Simulation summary

Compound & Symmetry & System & Theory & Average nearest-neighbor distance around Ta (CN = 16) [angstrom] \\
\hline
Fe$_2$Mn$_2$NbTa & Pmma & superlattice with 2/2 periodicity & r²SCAN & 2.817 \\